DFT results

crystal & space group & case & theory & remark & result \\
\hline
HfO2 & Pca21 & Sr on Hf's site next to Sr on Hf's site, charge 0, spin 1, about C1 symmetry, nucleus: Sr with 8 O at 2.32 to 3.02 Å, part of the defect, 2.32 Å from the atom with the most spin & r²SCAN on HSE06 geometries & the electron may be partly the host's own & ⁸⁷Sr quadrupolar coupling constant C_Q 49.9 MHz; site spin magnetisation (Voronoi-cell integration) 0.028 electrons \\
tetragonal TiSrO3 & I4/mcm & Mg–vacancy complex (Mg(Ti)–v(O)), charge +1, spin 1/2, on the O site with 4 Sr and 2 Ti at a mean 2.49 Å, about C1 symmetry, nucleus: Sr with 12 O at 2.63 to 2.93 Å, 2.89 Å from the atom with the most spin & DD-PBE0 on HSE06 geometries & this charge is never the stable one; some of the distortion may be the host's own; the sign means little, as η is near 1 & ⁸⁷Sr quadrupolar coupling constant C_Q 21.2 MHz \\